DFT results

Within r2SCAN meta-GGA, As1 Sc2 Te1 (space group R$\bar{3}$m, #166) (+1% axial strain in the [11$\bar{2}$0] direction) is found to have an average volume per atom of 23 Å³/atom.
Ba1 Ca1 Cu4 O6 (space group P2$_{1}$/m, #11) (lattice fixed to that of CaPbCu$_{4}$O$_{6}$) was studied in DFT (PBEsol) (remark: doubtful: the k-mesh, or the interpolation on it, may be too coarse), where its G$_{H}$ equals 16.75 GPa and its polycrystalline Young's modulus (Hill) equals 46.51 GPa.